r2SCAN with spin–orbit coupling predicts that AgBaSb [#194] (remark: The undoped crystal's own electrons and holes change the coefficient by 10 μV/K or more up to 10¹⁸ per cm³ at 300 K, up to 10¹⁹ at 600 K and up to 10¹⁹ at 900 K, and the second set's often at heavier doping and lower temperature too. Those values hang on the gap, and on giving electrons and holes the same relaxation time. r2SCAN usually makes a gap too narrow. HSE06 gives these bands a gap of 0.33 eV) has a Seebeck coefficient along c at zero doping and T = 300 K of 1 μV/K and a Seebeck coefficient along c at zero doping and T = 600 K of 5 μV/K.
HSE06 with spin–orbit coupling gives SnAu2CaS4 [#23] an intrinsic b-axis thermopower at 900 K of -121 μV/K.
HSE06 with spin–orbit coupling predicts that SbAsS3 [#62] has a Seebeck tensor component Saa at 900 K without doping of -115 μV/K.
HSE06 with spin–orbit coupling gives Ba3CoC3N3 [#176] an undoped Seebeck coefficient at 600 K of -244 μV/K and an undoped Seebeck coefficient at 900 K of -152 μV/K.
r2SCAN with spin–orbit coupling predicts that Ba3Ca2Si2N6 [C2/c] has an undoped Seebeck coefficient at 900 K of -751 μV/K.
r2SCAN with spin–orbit coupling predicts that Sn3TeSeS [#11] (remark: The undoped crystal's own electrons and holes change the coefficient by 10 μV/K or more up to 10¹⁹ per cm³ at 600 K and up to 10¹⁹ at 900 K, and the second set's often at heavier doping and lower temperature too. Those values, of which some even have their sign reversed, hang on the gap, and on giving electrons and holes the same relaxation time. r2SCAN usually makes a gap too narrow. HSE06 gives these bands a gap of 0.54 eV) has a S (undoped, highest-σ direction, 900 K) of 1 μV/K.
HSE06 with spin–orbit coupling predicts that Bi4GeTe7 [#164] has an undoped Seebeck coefficient at 600 K of 17 μV/K and an undoped Seebeck coefficient at 900 K of 10 μV/K.
r2SCAN with spin–orbit coupling predicts that BaAuAs [P63/mmc] (remark: The undoped crystal's own electrons and holes change the coefficient by 10 μV/K or more up to 10²⁰ per cm³ at 300 K, up to 10²⁰ at 600 K and up to 10²⁰ at 900 K, and the second set's often at heavier doping and lower temperature too. Those values, of which some even have their sign reversed, hang on the overlap, and on giving electrons and holes the same relaxation time. r2SCAN can close a real gap) has an undoped Seebeck coefficient at 600 K of -8 μV/K.
HSE06 with spin–orbit coupling predicts that AuLa2P2O [#12] has an intrinsic Seebeck coefficient along the least conductive principal axis at 300 K of -225 μV/K.
HSE06 with spin–orbit coupling gives Sb2Se2S [R-3m] an undoped Seebeck coefficient at 900 K of -2 μV/K.
HSE06 with spin–orbit coupling gives CaSb4Te7 [P-3m1] a Seebeck tensor component Saa at 300 K without doping of -38 μV/K, a Seebeck tensor component Saa at 600 K without doping of -37 μV/K, a Seebeck tensor component Saa at 900 K without doping of -17 μV/K, a Seebeck coefficient along c at zero doping and T = 300 K of 427 μV/K and a Seebeck coefficient along c at zero doping and T = 600 K of 398 μV/K.
r2SCAN with spin–orbit coupling predicts that TaCu2AgS4 [#111] has a Seebeck tensor component Saa at 900 K without doping of 70 μV/K.
r2SCAN with spin–orbit coupling gives hafnium disulfide (HfS2) [#194] (remark: The undoped crystal's own electrons and holes change the coefficient by 10 μV/K or more up to 10¹⁸ per cm³ at 900 K, and the second set's often at heavier doping and lower temperature too. Those values hang on the gap, and on giving electrons and holes the same relaxation time. r2SCAN usually makes a gap too narrow. HSE06 gives these bands a gap of 1.82 eV) an undoped Seebeck coefficient at 600 K of -153 μV/K.
HSE06 with spin–orbit coupling predicts that Al2MgSe4 [#166] has an undoped Seebeck coefficient at 900 K of -903 μV/K.
HSE06 with spin–orbit coupling predicts that Bi6Sr4O19 [#197] (remark: The holes are so heavy that they may hop rather than move in bands, which the calculation assumes) has an undoped Seebeck coefficient at 900 K of -837 μV/K.
HSE06 with spin–orbit coupling gives Ba2ZnAsN [P21/m] a S (undoped, highest-σ direction, 600 K) of 796 μV/K, a S (undoped, second-best conducting axis, 600 K) of -560 μV/K and an intrinsic Seebeck coefficient along the least conductive principal axis at 600 K of -456 μV/K.
HSE06 with spin–orbit coupling gives Hf2TlC [P63/mmc] an undoped Seebeck coefficient at 600 K of 5 μV/K and an undoped Seebeck coefficient at 900 K of 8 μV/K.
r2SCAN with spin–orbit coupling predicts that GaCa3As3 [#62] (remark: The undoped crystal's own electrons and holes change the coefficient by 10 μV/K or more up to 10¹⁹ per cm³ at 900 K, and the second set's often at heavier doping and lower temperature too. Those values hang on the gap, and on giving electrons and holes the same relaxation time. r2SCAN usually makes a gap too narrow. HSE06 gives these bands a gap of 0.95 eV) has a Seebeck coefficient along c at zero doping and T = 300 K of 801 μV/K.
HSE06 with spin–orbit coupling gives Ba2Ca2BiAsO [I4mm] a Seebeck tensor component Saa at 300 K without doping of 0 μV/K.
HSE06 with spin–orbit coupling gives La6CrO12 [R-3] (remark: The holes are so heavy that they may hop rather than move in bands, which the calculation assumes) an undoped Seebeck coefficient at 900 K of 857 μV/K.
HSE06 with spin–orbit coupling predicts that TaNiTe5 [Cmcm] has a Seebeck coefficient along c at zero doping and T = 300 K of -11 μV/K, a Seebeck coefficient along c at zero doping and T = 600 K of -24 μV/K and a Seebeck coefficient along c at zero doping and T = 900 K of -36 μV/K.
r2SCAN with spin–orbit coupling predicts that Rb5InPb8 [R-3m] (remark: The undoped crystal's own electrons and holes change the coefficient by 10 μV/K or more up to 10¹⁹ per cm³ at 600 K and up to 10²⁰ at 900 K, and the second set's often at heavier doping and lower temperature too. Those values hang on the gap, and on giving electrons and holes the same relaxation time. r2SCAN usually makes a gap too narrow. HSE06 gives these bands a gap of 0.50 eV) has a Seebeck tensor component Saa at 600 K without doping of -27 μV/K, a Seebeck tensor component Saa at 900 K without doping of 8 μV/K and a Seebeck coefficient along c at zero doping and T = 900 K of -68 μV/K.
r2SCAN with spin–orbit coupling gives ScAl3C3 [P63/mmc] (remark: The undoped crystal's own electrons and holes change the coefficient by 10 μV/K or more up to 10¹⁹ per cm³ at 600 K and up to 10²⁰ at 900 K, and the second set's often at heavier doping and lower temperature too. Those values, of which some even have their sign reversed, hang on the gap, and on giving electrons and holes the same relaxation time. r2SCAN usually makes a gap too narrow. HSE06 gives these bands a gap of 0.74 eV) a Seebeck tensor component Saa at 300 K without doping of -434 μV/K, a Seebeck tensor component Saa at 600 K without doping of -299 μV/K, a Seebeck tensor component Saa at 900 K without doping of -245 μV/K, a Seebeck coefficient along c at zero doping and T = 300 K of 424 μV/K, a Seebeck coefficient along c at zero doping and T = 600 K of 259 μV/K and a Seebeck coefficient along c at zero doping and T = 900 K of 207 μV/K.
HSE06 with spin–orbit coupling predicts that PtSi3P2 [#1] has a S (undoped, second-best conducting axis, 600 K) of 109 μV/K, a S (undoped, second-best conducting axis, 900 K) of 129 μV/K, an intrinsic Seebeck coefficient along the least conductive principal axis at 600 K of 238 μV/K and an intrinsic Seebeck coefficient along the least conductive principal axis at 900 K of -123 μV/K.
HSE06 with spin–orbit coupling gives Hf2Se3S3 [Pm] an undoped Seebeck coefficient at 600 K of -35 μV/K.
r2SCAN with spin–orbit coupling gives rocksaline MoMgN2 (remark: The undoped crystal's own electrons and holes change the coefficient by 10 μV/K or more up to 10¹⁸ per cm³ at 900 K, and the second set's often at heavier doping and lower temperature too. Those values hang on the gap, and on giving electrons and holes the same relaxation time. r2SCAN usually makes a gap too narrow. HSE06 gives these bands a gap of 1.24 eV) a Seebeck tensor component Saa at 600 K without doping of 12 μV/K and a Seebeck tensor component Saa at 900 K without doping of 2 μV/K.
r2SCAN with spin–orbit coupling gives Sn5Bi2S8 [#164] (remark: The undoped crystal's own electrons and holes change the coefficient by 10 μV/K or more up to 10²⁰ per cm³ at 300 K, up to 10²⁰ at 600 K and up to 10²⁰ at 900 K, and the second set's often at heavier doping and lower temperature too. Those values hang on the overlap, and on giving electrons and holes the same relaxation time. r2SCAN can close a real gap. HSE06 gives these bands no gap) a Seebeck coefficient along c at zero doping and T = 300 K of 22 μV/K, a Seebeck coefficient along c at zero doping and T = 600 K of 48 μV/K and a Seebeck coefficient along c at zero doping and T = 900 K of 52 μV/K.
HSE06 with spin–orbit coupling predicts that LaCa3P2N [#71] has an undoped Seebeck coefficient at 900 K of -94 μV/K.
HSE06 with spin–orbit coupling gives Sc2GeS4 [#62] an intrinsic b-axis thermopower at 900 K of 55 μV/K.
HSE06 with spin–orbit coupling gives MgCaTe2 [#166] an undoped Seebeck coefficient at 900 K of -372 μV/K.
HSE06 with spin–orbit coupling predicts that Ag3SbS4 [#31] has an undoped Seebeck coefficient at 600 K of -726 μV/K.
HSE06 with spin–orbit coupling predicts that Mg2Ba2P3 [#12] has a S (undoped, second-best conducting axis, 900 K) of 7 μV/K.